Compound, Space group, System, Theory, Remark, Result
CeAu2In, Fm-3m, -, r2SCAN meta-GGA, -, density of states within about 0.2 eV of the Fermi level 0.675 states/eV per atom; spin polarisation near the Fermi level 26.46 %; largest spin moment on one atom 0.906 μB
GeSi8C, R3m, on the lattice of SnSi8C, DFT (PBEsol), doubtful, density of states within about 0.2 eV of the Fermi level 0.080 states/eV per atom
NbNiMo4, Cmmm, -, r2SCAN meta-GGA, -, density of states within about 0.2 eV of the Fermi level 1.087 states/eV per atom; shear modulus (Hill average) 74.69 GPa; Young's modulus (Hill average) 202.1 GPa; Poisson's ratio (Hill average) 0.353; longitudinal speed of sound in a polycrystal 5.825 km/s; transverse speed of sound in a polycrystal 2.777 km/s
UPdSb, P6_3/mmc, -, DFT-LDA, doubtful: this method may have relaxed the cell to another structure than the given one, density of states within about 0.2 eV of the Fermi level 1.466 states/eV per atom
Mg2PdH4, I4/mmm, -, r2SCAN meta-GGA, -, density of states within about 0.2 eV of the Fermi level 0.108 states/eV per atom; shear modulus (Hill average) 39.57 GPa; Young's modulus (Hill average) 101.0 GPa; elastic constant C11 120.2 GPa; elastic constant C12 72.10 GPa; elastic constant C13 26.99 GPa
VRuCoAl, P4mm, on the lattice of VRuCoGa, mBEEF, -, density of states within about 0.2 eV of the Fermi level 0.499 states/eV per atom; mean Fermi velocity 1.958 10⁵ m/s; spin polarisation near the Fermi level 85.54 %; largest spin moment on one atom 1.092 μB
TaRhNi4, F-43m, "+2% biaxial strain in the (111) plane, other dimensions held", r2SCAN-L, -, density of states within about 0.2 eV of the Fermi level 1.152 states/eV per atom
Ba2FePbO6, Fm-3m, at 9 GPa, LDA+U+SOC, not the ground state, "density of states within about 0.2 eV of the Fermi level 0.120 states/eV per atom; largest spin moment on one atom 3.575 μB; largest orbital moment on one atom, in size 0.015 μB"